DFT results

formula  space group  theory  remark  ΔE_f [eV/atom]
tetragonal Al2FeIr2PdTi2  P-4m2  DFT (LDA)  doubtful: it includes the strain energy of another functional's geometry  -0.82
tetragonal Cd2La2NSb2  I4/mmm  r2SCAN+D3(BJ)  -  -0.82
orthorhombic Be4OSe3  Amm2  MACE-MPA-0 (machine-learned potential)  -  -1.01
CdGa4Sb4Se  R3m  DFT (LDA)  doubtful: it includes the strain energy of another functional's geometry  -0.19
CdRh2O4  Fd-3m  DFT-r2SCAN  -  -1.05
Au4Cu3  I4/mmm  DFT-PBEsol  -  -0.03
tetragonal PbSb4SnZn2  I-4  DFT-r2SCAN  -  -0.07
triclinic Be2GeP3SbSi  P1  PBEsol+SOC  -  -0.19
tetragonal AsBr2Ca3I  P4/mmm  DFT-r2SCAN  -  -2.00
trigonal BiBr6CdIn  P312  r2SCAN+SOC  -  -0.96
monoclinic Al2Cu2SSe3  C2  DFT-PBEsol  -  -0.66
Hf2RuZn  P4/mmm  DFT-PBEsol  -  -0.46
hexagonal HScTe  P-6m2  DFT (LDA)  -  -1.11
tetragonal Ge3Nb4SiZr4  I4mm  DFT-PBEsol  -  -0.76
hexagonal In2Sb  P6_3/mmc  MACE-MPA-0 (machine-learned potential)  -  0.00
orthorhombic C3TaTiV  Imm2  mBEEF  doubtful: it includes the strain energy of another functional's geometry  -0.68